Calculated properties

According to DFT-r2SCAN, monoclinic Sc₂PbGe in Pm has a D(E) averaged from about 0.4 eV below to about 0.4 eV above E_F of 0.533 states/eV per atom, a Γ-point frequency of the computational cell's topmost phonon branch of 239.3 cm-1 and a ΔH_mix relative to ScPb (Cmcm) and ScGe (Cmcm) of 79.78 meV per atom.
At the r2SCAN+SOC level, SbTe2Se3 in Pm shows a D(E) averaged from about 0.4 eV below to about 0.4 eV above E_F of 0.415 states/eV per atom.
At the MS-PBEl level, tetragonal Lu₈Si₅C in I4̄ shows a D(E) averaged from about 0.4 eV below to about 0.4 eV above E_F of 0.333 states/eV per atom.
At the HISS level, orthorhombic BaEuRu₂Ir₂Ge₄ in C222 shows a D(E) averaged from about 0.4 eV below to about 0.4 eV above E_F of 0.268 states/eV per atom, a spin polarization P close to the Fermi level of 1.60 % and a largest local spin magnetic moment μ_spin of 6.990 μ_B.
At the AM05 level, orthorhombic Zr₃Ta₂Al in Cmmm shows a D(E) averaged from about 0.4 eV below to about 0.4 eV above E_F of 1.123 states/eV per atom.
At the DFT-r2SCAN level, PdB2O4 in C2/c (on the lattice of ZnB2O4) (remark: doubtful) shows a D(E) averaged from about 0.4 eV below to about 0.4 eV above E_F of 0.286 states/eV per atom.
According to vdW-DF-cx, monoclinic Cu₂SnTe₃ in Cm has a D(E) averaged from about 0.4 eV below to about 0.4 eV above E_F of 0.231 states/eV per atom.
According to vdW-DF3-opt1, tetragonal Nb₃Mo in P4/mmm has a D(E) averaged from about 0.4 eV below to about 0.4 eV above E_F of 1.137 states/eV per atom.
At the DFT-HSE06 level, orthorhombic V₃Cr₂W₇ in Immm (under biaxial strain of +3.6% in the (100) plane, other dimensions fixed) shows a D(E) averaged from about 0.4 eV below to about 0.4 eV above E_F of 0.447 states/eV per atom, a strain energy E_s of 70.01 meV per atom and an average in-plane stress (tensile positive) of 19.98 GPa.
According to WC, tetragonal CrIrAu₂ in P4/mmm has a D(E) averaged from about 0.4 eV below to about 0.4 eV above E_F of 0.935 states/eV per atom, a spin polarization P close to the Fermi level of 71.72 % and a largest local spin magnetic moment μ_spin of 3.096 μ_B.
At the rVV10 level, monoclinic TaWSe₃S in Pm shows a D(E) averaged from about 0.4 eV below to about 0.4 eV above E_F of 0.527 states/eV per atom and a Γ-point frequency of the computational cell's topmost phonon branch of 344.0 cm-1.
According to r2SCAN+SOC, monoclinic ordered ScAgAl₀.₅In₀.₅ in Pm has a D(E) averaged from about 0.4 eV below to about 0.4 eV above E_F of 0.637 states/eV per atom and a ΔH_mix relative to ScAgIn (P6̄m2) and ScAgAl (P6̄m2) of 12.29 meV per atom.
At the WC level, Cu3Au-type PtNi₃ shows a D(E) averaged from about 0.4 eV below to about 0.4 eV above E_F of 1.550 states/eV per atom, a spin polarization P close to the Fermi level of -48.86 % and a largest local spin magnetic moment μ_spin of 0.689 μ_B.
At the r2SCAN-L level, Nb2MoRu9 in P-3m1 shows a D(E) averaged from about 0.4 eV below to about 0.4 eV above E_F of 1.094 states/eV per atom and a ΔH_mix relative to NbRu₃ (Pm3̄m) and MoRu₃ (Pm3̄m) of -1.004 meV per atom.
According to DFT-r2SCAN, Hf4ZrTiSn2 in I4/mmm has a D(E) averaged from about 0.4 eV below to about 0.4 eV above E_F of 1.026 states/eV per atom, a Γ-point frequency of the computational cell's topmost phonon branch of 193.2 cm-1 and a ΔH_mix relative to Zr₅TiSn₂ (I4/mmm) and Hf₅TiSn₂ (I4/mmm) of 4.451 meV per atom.
According to LDA+U+SOC, tetragonal ordered BaEuIn₀.₅Ga₁.₅Al₂ in I4mm has a D(E) averaged from about 0.4 eV below to about 0.4 eV above E_F of 0.393 states/eV per atom, a largest local spin magnetic moment μ_spin of 6.720 μ_B and a magnitude of the largest atomic orbital magnetic moment of 0.028 μ_B.
At the DFT (LDA) level, triclinic Cd₆TeS₅ in P1 shows a D(E) averaged from about 0.4 eV below to about 0.4 eV above E_F of 0.052 states/eV per atom.
According to LAK, hexagonal Zr₆PtSb₂ in P6̄2m has a D(E) averaged from about 0.4 eV below to about 0.4 eV above E_F of 0.640 states/eV per atom.
At the DFT-r2SCAN level, tetragonal Al₂PN in P4/mmm shows a D(E) averaged from about 0.4 eV below to about 0.4 eV above E_F of 0.141 states/eV per atom and a Γ-point frequency of the computational cell's topmost phonon branch of 551.9 cm-1.
At the DFT-HSE06 level, Sc2Pt4ZnCd in Cmmm shows a D(E) averaged from about 0.4 eV below to about 0.4 eV above E_F of 0.265 states/eV per atom, a Hill shear modulus of 75.62 GPa, a VRH Young's modulus of 196.5 GPa, a Γ-point frequency of the computational cell's topmost phonon branch of 288.4 cm-1, a ΔH_mix relative to ScPt₂Zn (I4/mmm) and ScPt₂Cd (I4/mmm) of 7.883 meV per atom and a Poisson's ratio (Hill) of 0.299.
At the HISS level, tetragonal ordered Ti₄FeZn₀.₅Cd₀.₅ in I4/mmm (under uniaxial strain of -0.75% in the [001] direction) shows a D(E) averaged from about 0.4 eV below to about 0.4 eV above E_F of 0.467 states/eV per atom, a strain energy E_s of 0.246 meV per atom and a uniaxial normal stress (compression negative) of -0.726 GPa.
According to r2SCAN+SOC, Au3Sn6BiSb2 in C2/m (+1.5% uniaxial strain along [001], other dimensions held) has a D(E) averaged from about 0.4 eV below to about 0.4 eV above E_F of 0.442 states/eV per atom.
At the v2-sregTM level, orthorhombic Ca₂CuO₃ in Immm shows a D(E) averaged from about 0.4 eV below to about 0.4 eV above E_F of 0.138 states/eV per atom.
At the HISS level, hexagonal ordered Ba₀.₅Sr₀.₅Mg₂Ag₃ in P6/mmm (under biaxial strain of +4.5% in the (101̄0) plane) shows a D(E) averaged from about 0.4 eV below to about 0.4 eV above E_F of 0.398 states/eV per atom.